First-principles data

Crystal & Case & Theory & Remark & Residual energy change ΔE (relaxed slab and departed species at rest minus unperturbed slab and free projectile) [eV] \\
\hline
fluorinated monoclinic HfO2(-111), with 18.3 F per nm² & one impact of a neutral 50 eV Kr atom, incident along the normal, aimed at a point 0.1 Å from the highest Hf atom, on a line that passes 0.54 Å from F 1.8 Å above the top and 0.10 Å from Hf at the top, slab at 0 K & r2SCAN & not checked against measurements; one trajectory, not a mean & 7.93 \\